| formula | space group | case | theory | surface energy γ [J/m^2] |
|---|---|---|---|---|
| Cu3Sn | P6_3/mmc | (0001)-oriented surface, film 8.4 angstroms in thickness | DFT-LDA | 1.21 |